Computed values

Within DFT-r2SCAN, Tc3Sb4As3 [#229] is found to have a net magnetic moment μ of 0.00 μB per atom.

Within DFT-HSE06, BaPb2HfO6 [#146] is found to have a calculated Eg^dir of 3.63 eV, a D_calc of 9.22 g/cm³ and an energy relative to competing phases of 51 meV atom⁻¹.